[DFT-r2SCAN] wurtzite-derived beryllium silicon nitride, (001) plane strained biaxially by -1.5%: hole mass (harmonic mean over directions) = 0.945 m_e, energy relative to the unstrained cell = 7.736 meV/atom, mean in-plane stress, positive in tension = -9.723 GPa
[WC] Au2CdGeS4 (space group Pmn21), +0.8% biaxial strain in the (100) plane: calculated smallest direct gap = 1.336 eV
[DFT-r2SCAN] FeCo₃Ni₄ (space group Immm): lattice constant a = 3.485 Å, lattice constant b = 3.558 Å, lattice constant c = 13.90 Å, density = 9.004 g/cm³, mean distance to the nearest neighbour = 2.450 Å, shortest distance from Co to its first shell of neighbours = 2.451 Å
[DFT-PBEsol] LuZrNO₂ (space group I2₁2₁2₁), 8 GPa: calculated smallest direct gap = 2.642 eV
[MACE-MPA-0 (machine-learned potential)] SrPS₄ (space group P-1): formation energy = -0.90 eV per atom
[DFT-r2SCAN] VHfS₄ (space group I-4), ferromagnetically ordered (remark: doubtful: the average over energy may be far from the value at the Fermi level itself, and can even change the other way): density of states within about 0.4 eV of the Fermi level = 0.278 states/eV per atom
[DFT-r2SCAN] Ti₃PtSi₄ (space group Pm), ε_[001] = -1.5%, uniaxial: density of states within about 0.2 eV of the Fermi level = 0.568 states/eV per atom, energy relative to the unstrained cell = 1.023 meV/atom, uniaxial stress, positive in tension = -1.296 GPa
[rev-vdW-DF2] HgCdSTe (space group R3m), +2% biaxial strain in the (0001) plane: energy relative to the unstrained cell = 5.260 meV/atom, mean in-plane stress, positive in tension = 1.289 GPa
[r2SCAN+D3(BJ)] CS₂ (carbon bisulfide) (space group Pbcn), 2 GPa: volume = 22.0 Å³ per atom
[DFT-PBEsol] Co2O3 (space group Ia-3), on the lattice of Mn2O3: density of states within about 0.4 eV of the Fermi level = 0.952 states/eV per atom, spin polarisation near the Fermi level = -52.08 %, largest spin moment on one atom = 1.612 μB
[DFT-HSE06] Fr₄K₂ICl₅ (space group P-3m1): lattice constant a = 4.959 Å, lattice constant c = 24.55 Å, density = 4.048 g/cm³, mean distance to the nearest neighbour = 3.481 Å, shortest distance from Fr to its first shell of neighbours = 3.567 Å, longest distance from Fr to its first shell of neighbours = 3.568 Å
[DFT (LDA)] Rb₃Nb₂S₁₁ (space group C2/c), keeping the K₃Nb₂S₁₁ lattice (remark: doubtful): hole mass (harmonic mean over directions) = 5.731 m_e